Computed values

When GaIn3Te2SeS [No. 156] (superlattice, 2/2 stacking) is calculated with rev-vdW-DF2, the volume is 31 Å³/atom.
We ran DFT-PBEsol on Pt2Ni2GeSi3 [No. 6] (superlattice, 1/1 stacking) and found that its density of states within about 0.4 eV of the Fermi level is 0.324 states/eV per atom.